Computed values

Within r²SCAN (VASP), Al-site Pb at the (111) ISF in aluminum in Fm-3m, No. 225 (remark: this method missed its lab check) is found to have a change in fault energy per 1% of sites, estimated for a dilute random solid solution of -7.2 mJ/m².
Within DFT-r2SCAN, Rh-site V at the (111) ISF in rhodium metal in Fm-3m, No. 225 (remark: this method missed its lab check) is found to have a change in fault energy per 1% of sites, estimated for a dilute random solid solution of -14.5 mJ/m².
Within DFT-r2SCAN, substitutional In solute on the Re site at the (0001) deformation fault (I2) in rhenium in P63/mmc, No. 194 (remark: this method missed its lab check; the reference site may not be converged) is found to have a change in fault energy per 1% of sites, estimated for a dilute random solid solution of -4.2 mJ/m².
Au-site Nb at the (111) ISF in gold in Fm-3m, No. 225 was studied in DFT-r2SCAN (remark: this method missed its lab check), where its change in fault energy per 1% of sites, estimated for a dilute random solid solution equals 6.3 mJ/m².
Ru-site Te at the (111) ISF in ruthenium in Fm-3m, No. 225 was studied in r²SCAN (VASP) (remark: this method missed its lab check; the reference site may not be converged), where its change in fault energy per 1% of sites, estimated for a dilute random solid solution equals 45.5 mJ/m².
Within DFT-r2SCAN, substitutional Sn solute on the Hf site at the (0001) deformation fault (I2) in hafnium in P63/mmc, No. 194 (remark: this method missed its lab check) is found to have a change in fault energy per 1% of sites, estimated for a dilute random solid solution of -28.2 mJ/m².
Cu-site W at the (111) ISF in copper in Fm-3m, No. 225 was studied in DFT-r2SCAN (remark: this method missed its lab check), where its change in fault energy per 1% of sites, estimated for a dilute random solid solution equals 2.6 mJ/m².
Within DFT-r2SCAN, Ir-site Cr at the (111) ISF in iridium in Fm-3m, No. 225 (remark: this method missed its lab check) is found to have a change in fault energy per 1% of sites, estimated for a dilute random solid solution of -13.2 mJ/m².
Within DFT-r2SCAN, Hf replacing Pt at the coherent twin interface with (111) twin plane in platinum in Fm-3m, No. 225 (remark: this method missed its lab check) is found to have a change in fault energy per 1% of sites, estimated for a dilute random solid solution of -5.6 mJ/m².
Sb on Zr's site at the I2 stacking fault on (0001) in Zr in P63/mmc was studied in DFT-r2SCAN (remark: this method missed its lab check), where its change in fault energy per 1% of sites, estimated for a dilute random solid solution equals -25.3 mJ/m².